Simulation summary

| Formula | Space group | Case | Functional | q_Bader(O) for one atom 0.7 Å from the defect center [e] | q_Bader(O) for one atom 2.3 Å from the defect center [e] | q_Bader(O) for one atom 2.4 Å from the defect center [e] | q_Bader(O) for one atom 2.5 Å from the defect center [e] | Mean Bader charge per atom for 3 O atoms lying 3.0 Å from the defect center [e] | q_Bader(Hf) for one atom 3.1 Å from the defect center [e] |
|---|---|---|---|---|---|---|---|---|---|
| monoclinic HfO2 | P21/c | Ti on Hf's site next to Y on Hf's site, charge -1 | r2SCAN | -1.21 | -1.26 | -1.24 | -1.37 | -1.33 | 2.65 |